CoGa₆Ge₂ in P6̄2m was studied in r²SCAN, where its density equals 6.93 g/cm³, its energy above competing phases equals 155 meV/atom, its cohesive energy equals 3.21 eV/atom and its states at Fermi level equals 0.28 per eV per atom. CuC3N3H4Cl in P-1 was studied in r2SCAN+rVV10, where its density equals 2.33 g/cm³, its energy above competing phases equals 238 meV/atom and its cohesive energy equals 4.48 eV/atom. PbTb₄Te₃ in Pm3̄m was studied in r2SCAN+rVV10, where its density equals 8.67 g/cm³, its energy above competing phases equals 5 meV/atom and its states at Fermi level equals 0.34 per eV per atom. In experiments on FePt2Cu (P4/mmm), the density is 15.6 g/cm³ (tulameenite, calculated from lattice constants, X-ray cell). Within r²SCAN, FePt2Cu in P4/mmm is found to have a density of 15.46 g/cm³, an energy above competing phases of 21 meV/atom, a cohesive energy of 5.29 eV/atom and a states at Fermi level of 0.29 per eV per atom.